DFT results

With DFT-r2SCAN, we obtain for tantalum nitride (TaN) (space group P-62m, No. 189) (ε-phase structure, in shear on (01-10) along [0001], other stresses relaxed) (remark: past the first instability in r2SCAN) a minimum Ta–N distance at maximum stress among atoms that are neighbors in the unstrained crystal of 2.01 Å and a longest Ta-N distance at maximum stress among pairs that are neighbours in the undeformed lattice of 2.53 Å.